Calculated properties

Calculations on Ta on Si's site in 4H-SiC in P63mc (4H polytype, charge 0, spin 1/2, on the quasi-cubic site of Si, about C1 symmetry, nucleus: Si with 4 C at 1.85 to 1.89 Å, 3.15 Å from the atom with the most spin, mean of 2 alike) with PBEsol on HSE06 geometries (remark: not fully relaxed; the isotropic part lacks core polarization) yield a ²⁹Si Fermi contact term of -68.4 MHz and a ²⁹Si dipolar hyperfine coupling T (A∥ = a_iso + 2T) of -2.49 MHz.
With rev-vdW-DF2, we obtain for MoOCl4* → MoOCl3* + Cl* on Mo-precovered, Si-terminated Mo3Si(110) (17.7 Mo/nm²) (1.35 nm² of surface per periodic cell) (remark: this method missed its lab check on clean surfaces' barriers) an ETS − E(gas-phase reactant) of -7.63 eV and a TS energy shift, covered minus clean surface, gas-referenced of -4.22 eV.
Calculations on iridium replacing aluminum in Al3GaP4 in P-43m (ordered phase of the alloy) with DFT-HSE06 (remark: a charge may not be stable) yield a lowest stable charge state q of -2 e.
With ωB97M-V//r2SCAN+rVV10 with a CCSD(T) cluster correction, we obtain for the ligand transfer F* + AlF(CH3)2 → CH3* + AlF2(CH3), which hands CH3 to a top Si atom (originally bonded to 3 O and 1 F) on F-covered α-cristobalite SiO2(101), 4.9 F per nm² (simulation cell with a 1.63 nm² cross-section parallel to the surface) (remark: not checked against measurements) an energy of adsorption before the reaction step (negative if bound) of -0.57 eV, a reaction energy ΔE = E(separated products) − E(separated reactants) of -0.63 eV, a ΔE_rxn (separated reactants → adsorbed products, before desorption) of -1.22 eV and an E_des(product) of 0.59 eV.
With optB86b-vdW on r2SCAN geometries, we obtain for osmium diffusing interstitially in Ti2CN in I4_1/amd (ordered phase of the alloy) (remark: not checked against measurements) an activation energy for migration in the [100] direction of 0.95 eV, a 3D migration barrier of 1.23 eV and a transition-state solution energy of Os, highest saddle, vs. elemental bulk Os of 10.88 eV.
Calculations on solute Bi at the Mo(110)/bcc-Ta(110) CSL heterointerface (lowest-energy site, 1 solute per 0.63 nm², 9:8 coincidence of surface cells, 19.5° rotation, Ta strained 1.1% and 1.1%) with DFT-r2SCAN (remark: an idealized interface, with no sites tried inside the Ta; an atom of the conductor has entered the other material) yield a smallest Bi-Mo spacing around the Bi solute of 2.74 Å, a smallest Bi-Ta spacing around the Bi solute of 2.76 Å, an atoms-in-molecules (AIM) charge of the Bi solute atom of -0.74 e and a site volume of the Bi solute from Voronoi tessellation of 17.4 Å^3.
With RPBE, we obtain for gallium antimonide in F-43m (uniaxial strain ⊥ (100), zero transverse strain) a true tensile stress σ at ε = 18% of 8.53 GPa, a true tensile stress σ at ε = 21% of 9.20 GPa, a true tensile stress σ at ε = 24% of 9.68 GPa, a true tensile stress σ at ε = 27% of 10.0 GPa, a true tensile stress σ at ε = 30% of 10.2 GPa and a true tensile stress σ at ε = 33% of 10.3 GPa.
Calculations on aluminum substituting for indium together with added fluorine near the amorphous HfO2/amorphous In2O3 interface (z = 0.3 Å into amorphous In2O3, with z = 0 at interface 1) with HISS (remark: one site in one model; its depth differs with its charge; not checked against measurements) yield an energy released on binding a free F atom, with the defect in charge state 0 both before and after of 1.88 eV.
With r2SCAN ΔSCF, we obtain for the O atom (of those within 4 Å) whose 1s level changes most at an O vacancy (charge +2) in amorphous oxide of In and Zn in the atomic ratio 1:2 (remark: not checked against measurements; a learned potential made the glass; without the cell's charged background, about 0.2 eV higher per unit of positive charge; some sites aren't minima in HSE06; some sites include a lasting rearrangement of the glass) an average O 1s chemical shift from the mean oxygen binding energy in the defect-free film (31 sites) of 0.31 eV, a ΔBE(O 1s) relative to the O mean in the defect-free film (min of 31 sites) of -0.88 eV, an O 1s BE shift vs. the defect-free film's O mean (highest of 31 sites) of 1.01 eV, a mean O 1s binding-energy shift of the 3 sites coordinated by 2 In and 1 Zn, referenced to the mean for O in the defect-free film of -0.06 eV, a mean O 1s binding-energy shift of the 8 sites coordinated by 2 In and 2 Zn, referenced to the mean for O in the defect-free film of 0.29 eV and a mean O 1s binding-energy shift of the 10 sites coordinated by 1 In and 3 Zn, referenced to the mean for O in the defect-free film of 0.45 eV.
Calculations on N₂H₄* → 2 NH₂* on Cp-precovered Rh(211) (1.7 Cp/nm²) (slab cell with a surface area of 1.78 nm²) with r2SCAN+rVV10//rev-vdW-DF2 (remark: the same calculation in rev-vdW-DF2 missed its lab check on clean surfaces' barriers; the search may have missed a lower arrangement of the layer; any barrier to entering the layer is left out; the slab's lower magnetic state isn't used) yield an ETS − E(gas-phase reactant) of -1.23 eV.
With DFT-r2SCAN, we obtain for boron replacing aluminum paired with a native nitrogen interstitial in aluminum nitride (charge +3, Cs symmetry, local vibrational mode: the 3rd highest of 5, shared by the defect's N and B) (remark: the structure may be metastable in r2SCAN) a harmonic ¹⁴N → ¹⁵N isotope shift for the defect N atom of -20.9 1/cm, a Δω_harm (¹¹B→¹⁰B at defect B) of 9.2 1/cm and a change in harmonic vibrational wavenumber when one ¹⁴N lying 1.30 Å from the defect's nitrogen is replaced by ¹⁵N of -7.6 1/cm.
With r2SCAN on HSE06 geometries, we obtain for scandium replacing hafnium in hafnium silicate in I4_1/amd (charge 0, spin 1/2, about C1 symmetry, nucleus: O with 1 Si at 1.67 Å, 1 Hf at 2.16 Å and 1 Sc at 2.71 Å, with the most spin) (remark: a lower, rearranged state exists) an e²qQ/h for ¹⁷O of -8.67 MHz and a N↑ − N↓ in the atom's Voronoi cell of 0.537 electrons.
Calculations on the band of the bend of CH bonded to two C and O (the higher in wavenumber of 2 such; one mode per cell) at the reacting site after the step AlMe2(OiPr) → AlMe(OiPr)* + Me* on clean Mo(110) (cell covering 1.1 square nanometres) with DFT-PBEsol (remark: not checked against measurements; the product may have lower forms) yield an infrared band strength per cell for out-of-plane polarisation of 3.7 km/mol.
Calculations on one HF molecule in borosilicate glass (Si30B8O72 model, Si:B = 15:4) (site of lowest insertion energy in one supercell, nearest atom of the unperturbed glass 2.7 Å from its center, tightest contact H–O 1.73 Å) with r2SCAN on r2SCAN+rVV10 geometries (remark: not checked against measurements; the glass is a bond-switching model) yield an E_sol (vs. free gas, < 0 if bound) of -0.44 eV.
With DFT-HSE06, we obtain for interstitial Ru in α-Al2O3 in R-3c (charge 0, spin 1, about S6 symmetry, nucleus: Al with 6 O at 1.85 to 2.01 Å, 2.81 Å from the atom with the most spin, mean of 6 alike) (remark: the ground state is unsure; the isotropic part lacks core polarization) an aluminum-27 A-tensor principal value closest to zero of -0.31 MHz, a ²⁷Al principal hyperfine constant Aii (middle in magnitude) of -2.40 MHz and a principal ²⁷Al hyperfine coupling of largest magnitude of -2.50 MHz.
Calculations on a C atom (in CH3; bonded to 3 H, and to Si of the surface) of reacted GaMe3 (split into C2H6Ga (on Ge) and CH3 (on Si)) on bare Si0.5Ge0.5(100), with buckled dimers (p(2×2)) (coverage 0.82 per nm²) with HSE06 ΔSCF on r2SCAN+rVV10 geometries (remark: its lab check passed, but had no case like this; one random arrangement of the alloy; other products may be lower) yield an EB(C 1s) (adsorbate-free surface E_vac = 0, calibrated to one experimental line) of 288.78 eV.
Calculations on the reaction Ni(CH3C(O)CHC(CH2)O)* → Ni* + CH3C(O)CHC(CH2)O* on Ni/Si-terminated NiSi(010) (axes b < a < c) with rev-vdW-DF2 (remark: this method missed its lab check) yield a transition-state energy relative to the adsorbed reactant of 0.25 eV.
With r2SCAN on rescaled PBEsol geometries, we obtain for a free-standing 0.68 nm thick (111) film of Pt in Fm-3m (3 atomic layers, with 7.5 Cl atoms/nm² adsorbed in an ordered layer on the top face) (remark: this method missed its lab check on elements' work functions) a work function Φ averaged over both faces of 5.71 eV.
Calculations on an additional N atom in a-Ta50N32O18 (1 cell, minimum-energy site, neighbor distances d(Ta) = 1.98, 2.01, 2.10, 2.16 Å, excl. ZPE) with PBEsol on rescaled r2SCAN geometries (remark: not checked against measurements; a site's energy may be too low, if the glass itself settled; a most stable site has a host atom moved to another place, and a lower one may have been missed; a learned potential made the glass) yield an energy change per atom on dissolving from N2 gas into the most stable site of -2.37 eV.
Calculations on the reaction Se-Se + CH3OH → Se-OCH3 + H-Se of one molecule with one Se-Se bond in a-GeSe2 (at a representative 2.35 Å bond whose attacked Se binds 1 Se and 1 Ge and whose leaving Se binds 1 Se and 1 Ge at 97° to the bond) with PBE0-D3(BJ) on r2SCAN+rVV10 geometries (remark: barely checked against measurements; a learned potential made the glass; probably about 0.2 eV too low, to judge by coupled cluster on molecules) yield an activation barrier ΔE‡ referenced to the molecule's most stable precursor state at the bond of 2.56 eV.
With DFT-HSE06, we obtain for an O monovacancy near the interface of Al2O3-capped, As-terminated GaAs(001) (a-Al2O3 region, 4.0 Å from interface 1 (top face of As-terminated GaAs(001) facing Al2O3), 3-fold coordinated to Al) (remark: one site in one model) a net magnetic moment (spin only) in charge state +2 of 0.00 Bohr magnetons and a shortest Al-Al distance across the vacancy in charge state +2 of 3.34 Å.
Calculations on (110) cleavage of disilicon dinitride oxide in Cmc2_1 (sinoite structure, axes c < b < a, cut between atomic planes 1.47 Å apart, N-terminated on both sides) with DFT-r2SCAN yield a cohesive stress at a rigid separation of 1.4 Å of 18.9 GPa, a cohesive stress at a rigid separation of 1.9 Å of 8.20 GPa, a cohesive stress at a rigid separation of 2.6 Å of 2.35 GPa and a cohesive stress at a rigid separation of 3.6 Å of 0.46 GPa.
With DFT-r2SCAN, we obtain for the bound O–vacancy pair, with the vacancy on the N site, in Nb4N3 in I4/mmm (lowest-energy N site, O coordinated to 6 Nb) (remark: rough, from a coarse k-mesh) a defect relaxation volume of 0.8 Å^3.
With RPBE, we obtain for Al replacing Ti at the Si-terminated 3C-SiC(111)/C54 TiSi2(001) coincidence interface (one solute in every 0.59 nm², 3:7 surface cells coincident, 10.7° twist, SiC lattice strained by 1.6% and 1%, axes ordered from a (shortest) to c (longest)) (remark: the same calculation in r2SCAN missed its lab check; an idealized interface, with no sites tried inside the SiC; includes a transfer of charge that parted faces wouldn't have) a Rice-Wang embrittlement energy per solute atom, signed negative for embrittlers and positive for cohesion enhancers, solute ending up on the SiC fracture surface of -1.37 eV.